Computed values

Compound	Symmetry	System	Functional	E_form [eV]
Sc2GeTe	#166	neutral scandium-on-germanium antisite (Sc_Ge), 28-atom supercell, referenced to the pure elements	r²SCAN+rVV10	4.50